Task: estimate the r2SCAN + spin-orbit coupling result for holes in monazite-type CaSeO4 (P21/c) (remark: The holes are so heavy that they may hop rather than move in bands, which the calculation assumes).
Answer: Seebeck coefficient at 600 K (doping 1e+18 per cm³) 826 μV/K, Seebeck coefficient at 600 K (doping 1e+19 per cm³) 628 μV/K, Seebeck coefficient at 600 K (doping 1e+20 per cm³) 429 μV/K and Seebeck coefficient at 600 K (doping 1e+21 per cm³) 232 μV/K

Task: estimate the r2SCAN + spin-orbit coupling result for p-type transport in zircon-type TbAsO₄.
Answer: Seebeck coefficient at 600 K (doping 1e+18 per cm³) 842 μV/K, Seebeck coefficient at 600 K (doping 1e+19 per cm³) 644 μV/K, Seebeck coefficient at 600 K (doping 1e+20 per cm³) 446 μV/K and Seebeck coefficient at 600 K (doping 1e+21 per cm³) 250 μV/K

Q: What does HSE06 + spin-orbit coupling give for p-type transport in triclinic WCaON₂ (P1)?
A: The Seebeck coefficient at 600 K (doping 1e+18 per cm³) is 665 μV/K, the Seebeck coefficient at 600 K (doping 1e+19 per cm³) is 467 μV/K, the Seebeck coefficient at 600 K (doping 1e+20 per cm³) is 271 μV/K and the Seebeck coefficient at 600 K (doping 1e+21 per cm³) is 89 μV/K.

Task: estimate the r2SCAN + spin-orbit coupling result for p-type transport in monoclinic Dy₂O₆S (C2/c).
Answer: Seebeck coefficient at 600 K (doping 1e+18 per cm³) 829 μV/K, Seebeck coefficient at 600 K (doping 1e+19 per cm³) 631 μV/K, Seebeck coefficient at 600 K (doping 1e+20 per cm³) 432 μV/K and Seebeck coefficient at 600 K (doping 1e+21 per cm³) 233 μV/K